DFT results

[RPBE//rev-vdW-DF2] dissociation of adsorbed Hf(NH)Br3 into adsorbed Hf(NH)Br2 and Br on the Hf/N-terminated HfN(100) surface: activation barrier relative to the adsorbed reactant = 0.66 eV
[optB88-vdW//rev-vdW-DF2] reaction Ir(acac)(CO)2* → Ir(CH3C(O)CC(CH3)O)(CO)2* + H* on Ir(211) precovered with 6.6 CH3 per nm², 1.82 nm² cell, acac: acetylacetonate (remark: the same calculation in rev-vdW-DF2 missed its lab check on clean surfaces' barriers): activation barrier relative to the adsorbed reactant = 0.08 eV, E_TS relative to the gas-phase reactant = -1.38 eV, coverage-induced shift of the transition-state energy from its clean-surface value, both relative to the gas phase = 1.74 eV
[rev-vdW-DF2] reaction Ru(EtCp)2* → Ru(cyclo[C(CHCH3)CHCHCHCH])(EtCp)* + H* on Al-terminated RuAl(100) precovered with 14.9 Al per nm², slab cell with a surface area of 1.61 nm² (remark: this method missed its lab check on clean surfaces' barriers; the barrier may be too high, as the path starts above the reactants' lowest state; the layer is metastable; only an estimate, as no saddle converged): activation barrier relative to the adsorbed reactant = 1.93 eV, E_TS relative to the gas-phase reactant = 0.96 eV, coverage-induced shift of the transition-state energy from its clean-surface value, both relative to the gas phase = 0.53 eV
[optB88-vdW//rev-vdW-DF2] reaction Ru(C6H6)(chd)* → Ru(cyclo[CH2CHCHCHCHCH])(C6H6)* + H* on Ru(10-11), chd: 1,3-cyclohexadiene (remark: the same calculation in rev-vdW-DF2 missed its lab check): activation barrier relative to the adsorbed reactant = 0.89 eV, E_TS relative to the gas-phase reactant = -0.99 eV
[RPBE//rev-vdW-DF2] reaction Cu(hfac)(cod)* → Cu(cyclo[CCH2CH2CHCHCH2CH2CH])(hfac)* + H* on Al-terminated θ-CuAl2(001), cod: 1,5-cyclooctadiene, hfac: hexafluoroacetylacetonate (remark: a bond is so stretched that an adsorbate may be little more than its pieces; a lower path, on which other bonds change too, may exist; it probably has a faster way to split): activation barrier relative to the adsorbed reactant = 1.53 eV
[optB88-vdW//rev-vdW-DF2] CHOH* dissociating to CH* + OH* on Mo/Si-terminated tetragonal MoSi2 (110) (remark: the same calculation in rev-vdW-DF2 missed its lab check): activation barrier relative to the adsorbed reactant = 0.09 eV
[RPBE//rev-vdW-DF2] reaction Si(CH3)3(N(C(CH3)(NCH3))(CH3))* → Si(CH3)2(N(C(CH3)(NCH3))(CH3))* + CH3* on Co(0001) (remark: the reactant is unbound in this method, so this means little): activation barrier relative to the adsorbed reactant = 1.17 eV
[RPBE//rev-vdW-DF2] reaction Ni(EtCp)2* → Ni(EtCp)* + (EtCp)* on Al/Ni-terminated NiAl(110) precovered with 4.9 C2H5 per nm², slab cell with a surface area of 1.64 nm² (remark: only an estimate, as no saddle converged; the reactant is unbound in this method, so this means little): activation barrier relative to the adsorbed reactant = 2.71 eV